First-principles data

Si₂CGe in No. 122, (001) biaxial strain, ε = +2% by PBEsol => energy relative to the unstrained structure 8.160 meV/atom, ⟨σ∥⟩ (tension positive) 4.322 GPa
corundum-type Ga₂O₃, ε_[11̄00] = -1.5%, uniaxial by PBEsol => mean transverse normal strain 0.474 %
VW₃Ge₄Si₄ in No. 44, at 7.5 GPa by RPBE => density of states within about 0.4 eV of the Fermi energy 0.273 states/eV per atom
Mg₃ZnO₄ in No. 65, (001) biaxial strain, ε = -1% by MACE-MPA-0 (machine-learned potential) (remark: without LO-TO splitting) => highest phonon wavenumber at q = 0 (without LO–TO splitting) 544 cm⁻¹